First-principles data

RPBE gives Rb2Sc2SnSe5 (P21/m) (compare: mixture) a volume in RPBE of 34.66 Å³ per atom and a formation energy in RPBE of -1.306 eV per atom.
r²SCAN predicts that Li2BC3N3 (Pmmn) has a volume of 14.6 Å³ per atom.
r²SCAN gives PbPt2O6 (C2/c) a density of 9.43 g/cm³, an energy above competing phases of 74 meV/atom and a cohesive energy of 4.13 eV/atom.
r2SCAN+U predicts that SrFe2O4 (P6_322) has a magnetic moment of 0.00 μB per atom.
r²SCAN gives Mg2Mn3Ni8Sn3 (Pm-3m) a largest atomic moment of 3.77 μB, a magnetisation of 0.73 T, a size of the spin polarisation at Fermi level of 37 % and a lead of parallel spins over the best other order of 29 meV per magnetic atom.
r²SCAN gives Na2SrMnV2O8 (P2_1/c) (remark: the magnetic order is undecided) a largest atomic moment of 4.06 μB and a magnetisation of 0.32 T.
r²SCAN gives CaLuCuTe3 (R3m) a density of 6.31 g/cm³, an energy above competing phases of 35 meV/atom and a cohesive energy of 4.12 eV/atom.
r²SCAN predicts that Na4CuO4 (P-1) has a density of 3.01 g/cm³ and a cohesive energy of 3.35 eV/atom.
r²SCAN predicts that Pd6In2Si (P-62m) has a bulk modulus of 144 GPa.
r2SCAN+rVV10 predicts that TlYZr3S8 (R-3m) has a formation energy of -1.75 eV per atom.
r²SCAN gives BeGa2O4 (Pm) a magnetic moment of 0.00 μB per atom.
the RPA on formation and cohesion (on PBEsol's orbitals) gives NiBe (Pm-3m) a formation energy by the RPA of -0.44 eV per atom.
r²SCAN predicts that GdRhZn2 (I4/mmm) has a density of 9.45 g/cm³, an energy above competing phases of 144 meV/atom, a cohesive energy of 3.54 eV/atom and a states at Fermi level of 0.34 per eV per atom.
r2SCAN+rVV10 predicts that CuGaBr4 (P-42c) has a volume of 27.9 Å³ per atom.
r2SCAN+U predicts that MgV4O5 (R3m) has a largest atomic moment of 2.18 μB, a magnetisation of 0.00 T and a lead of parallel spins over the best other order of -392 meV per magnetic atom.
r2SCAN+rVV10 predicts that Cs3Sb7 (R-3) has a magnetic moment of 0.00 μB per atom.